{"formula": "Ga2IrRhBa", "sg": "I-4m2, no. 119", "case": "193Ir nuclear gamma resonance (NGR) spectrum", "xc": "r2SCAN", "quadrupole splitting (Ir) [mm/s]": 3.77, "field gradient Vzz (Ir) [×10²¹ V/m²]": 24.5, "field gradient's asymmetry (Ir)": 0.00}
{"formula": "MgZr2Au", "sg": "P4mm", "case": "197Au Mössbauer spectrum", "xc": "r2SCAN", "quadrupole splitting (Au) [mm/s]": -0.78, "field gradient Vzz (Au) [×10²¹ V/m²]": -7.37, "field gradient's asymmetry (Au)": 0.00}
{"formula": "AuNiLa", "sg": "P2_1/c, no. 14", "case": "197Au nuclear gamma resonance (NGR) spectrum", "xc": "r2SCAN", "quadrupole splitting (Au) [mm/s]": 2.60, "field gradient Vzz (Au) [×10²¹ V/m²]": 23.7, "field gradient's asymmetry (Au)": 0.44}
{"formula": "GaIrNiHf", "sg": "I-4m2, no. 119", "case": "193Ir nuclear gamma resonance (NGR) spectrum", "xc": "r2SCAN", "quadrupole splitting (Ir) [mm/s]": -1.87, "field gradient Vzz (Ir) [×10²¹ V/m²]": -12.1, "field gradient's asymmetry (Ir)": 0.00}
{"formula": "RhAuF6", "sg": "R-3, no. 148", "case": "197Au nuclear gamma resonance (NGR) spectrum", "xc": "r2SCAN", "quadrupole splitting (Au) [mm/s]": -0.22, "field gradient Vzz (Au) [×10²¹ V/m²]": -2.08, "field gradient's asymmetry (Au)": 0.00}
{"formula": "BaAuCmSe3", "sg": "Cmcm, no. 63", "case": "197Au nuclear gamma resonance (NGR) spectrum", "xc": "r2SCAN+rVV10", "quadrupole splitting (Au) [mm/s]": -1.05, "field gradient Vzz (Au) [×10²¹ V/m²]": -8.85, "field gradient's asymmetry (Au)": 0.86}
{"formula": "IrNi15Co4", "sg": "P4/mmm, no. 123", "case": "193Ir nuclear gamma resonance (NGR) spectrum", "xc": "r2SCAN", "quadrupole splitting (Ir) [mm/s]": -0.60, "field gradient Vzz (Ir) [×10²¹ V/m²]": -3.88, "field gradient's asymmetry (Ir)": 0.00}
{"formula": "InAu2Ti2", "sg": "P4/mbm, no. 127", "case": "197Au nuclear gamma resonance (NGR) spectrum", "xc": "r2SCAN", "quadrupole splitting (Au) [mm/s]": -1.15, "field gradient Vzz (Au) [×10²¹ V/m²]": -10.8, "field gradient's asymmetry (Au)": 0.00}
{"formula": "Ir2TiZrCa", "sg": "I-4m2, no. 119", "case": "193Ir nuclear gamma resonance (NGR) spectrum", "xc": "r2SCAN", "quadrupole splitting (Ir) [mm/s]": -4.35, "field gradient Vzz (Ir) [×10²¹ V/m²]": -28.0, "field gradient's asymmetry (Ir)": 0.22}
{"formula": "Al8Ir2Ge", "sg": "C2/m, no. 12", "case": "193Ir nuclear gamma resonance (NGR) spectrum", "xc": "r2SCAN", "quadrupole splitting (Ir) [mm/s]": -1.22, "field gradient Vzz (Ir) [×10²¹ V/m²]": -7.63, "field gradient's asymmetry (Ir)": 0.47}
{"formula": "AuAg4Sc5", "sg": "P4/mmm, no. 123", "case": "197Au nuclear gamma resonance (NGR) spectrum", "xc": "r2SCAN", "quadrupole splitting (Au) [mm/s]": -0.67, "field gradient Vzz (Au) [×10²¹ V/m²]": -6.32, "field gradient's asymmetry (Au)": 0.00}
{"formula": "In4AuPtBa2", "sg": "Amm2, no. 38", "case": "197Au nuclear gamma resonance (NGR) spectrum", "xc": "r2SCAN", "quadrupole splitting (Au) [mm/s]": 1.30, "field gradient Vzz (Au) [×10²¹ V/m²]": 12.1, "field gradient's asymmetry (Au)": 0.27}